DFT results

hexagonal GaOSc₃(101̄0) slab (P6₃/mmc, hexagonal), 10.5 Å thick / HSE06 (remark: doubtful: it includes the strain energy of another functional's geometry) / surface energy 1.28 J/m2
Ba2YMoO6 (Fm-3m), (110) surface, 5.9 Å film / HSE06 / work function 3.14 eV
hexagonal AlCrLa₃S₇ (P6₃, hexagonal), substitutional Se impurity at the S site (Se_S) (site 1 of 3), 1 out of 14 / PBEsol (remark: doubtful: the moment doesn't fit the electron count, so bands are partly filled on this k-mesh) / net spin moment of the cell 7.5 μB / largest spin moment on one atom 3.132 μB
monoclinic NaO₆Pb₂Ru(001) slab (P2₁/c, monoclinic), 12.1 Å thick / HSE06 (remark: doubtful: it includes the strain energy of another functional's geometry) / surface energy 0.46 J/m2
orthorhombic magnesium tetraboride (Pnma, orthorhombic), substitutional Fe impurity at the B site (Fe_B) (6-fold site), 1 out of 32 / r2SCAN / lattice constant a 5.489 Å / lattice constant b 4.402 Å / lattice constant c 7.524 Å / mean distance from the doped site to its 6 nearest neighbours 1.980 Å / change in volume per atom 2.335 %
rhombohedral AsSc₂Te(112̄0) slab (R3̄m, rhombohedral), 13.8 Å thick / r2SCAN / surface energy 1.09 J/m2
rhombohedral AlGa₂In₄P₇ (R3m, rhombohedral), neutral P vacancy defect (Vac_P) (site 3 of 7), 42-atom supercell / LDA (remark: doubtful) / net spin moment of the cell 0.495 μB / largest spin moment on one atom 0.036 μB
Hf2ZrSiC4 (P3m1), neutral Hf vacancy (site 2 of 2), 32-atom cell / WC / computed widest gap near the Fermi level 0.513 eV / computed gap between filled and empty levels 0.146 eV